Calculated properties

## outward diffusion of S at the Si-terminated CoSi2(111) surface, 2.0 S atoms/nm², from its most stable site 2.58 to 5.16 Å deep to that up to 2.58 Å deep
r²SCAN+rVV10 on rescaled rev-vdW-DF2 geometries results
remark: not checked against measurements; the thin clean slab is slightly more stable with its upper planes slid; metastable, as a structure with a displaced host atom lies over 1 eV lower; the saddle leads to a state with a displaced host atom; not the effective barrier, as the route passes a lower minimum that would trap the atom
energy of the saddle point relative to the starting site, without zero-point energy: 0.19 eV